{"formula": "Ba₂ZnTeO₆", "sg": "Fm3̄m", "xc": "r²SCAN+rVV10", "mean atomic volume [Å³ per atom]": 13}